Q: What does GW (G₀W₀@r²SCAN) give for Tl2MoNaF6 (#225) (+2% biaxial strain in the (111) plane, other dimensions held)?
A: The calculated energy gap is 3.5 eV.

Q: What does evGW@r²SCAN give for MoCaSe4 (#88) (on the lattice of SrMoSe4)?
A: The calculated energy gap is 1.5 eV.

Task: estimate the DFT-PBEsol result for IrV2C (#166).
Answer: calculated energy gap 0.0 eV

Task: estimate the DFT-HSE06 result for ordered Sr2BO3Br0.5Cl0.5 (#156).
Answer: calculated energy gap 4.7 eV

Task: estimate the SCAN result for HfRh4Zn2Si (P4/mmm).
Answer: calculated energy gap 0.0 eV

Task: estimate the DD-RSH-CAM result for Li7TaO6 (R3).
Answer: calculated energy gap 8.0 eV

Task: estimate the HSE06@PBE result for Al2BP3 (I-4m2).
Answer: calculated energy gap 1.6 eV

Task: estimate the DFT (LDA) result for TaHfSi2 (#123) (on the lattice of HfTaAl2).
Answer: calculated energy gap 0.0 eV

Task: estimate the HSE06+D3(BJ) result for Ta3ZrSiGe3Te4 (#8).
Answer: calculated energy gap 0.0 eV

Q: What does DD-r²SCANH give for CrSbF6 (R-3)?
A: The calculated energy gap is 5.9 eV.

Task: estimate the BLYP result for PtTiZr (#129).
Answer: calculated energy gap 0.0 eV

Q: What does ωB97X give for Mg2GeSe4 (#227)?
A: The calculated energy gap is 4.3 eV.
Experimentally, Mg2GeSe4 (orthorhombic, Pnma) has a band gap of 2.02 eV (single crystal).

Task: estimate the HSEsol result for LaCuIn3 (I4mm).
Answer: calculated energy gap 0.0 eV

Q: What does MS1 give for MgSr2O2ClBr (#107)?
A: The calculated energy gap is 4.5 eV.

Q: What does DFT (LDA) give for PdKCsGe2 (#187)?
A: The calculated energy gap is 0.3 eV.

Q: What does r²SCAN0 give for ordered Hg0.5Cd0.5S (#8)?
A: The calculated energy gap is 2.1 eV.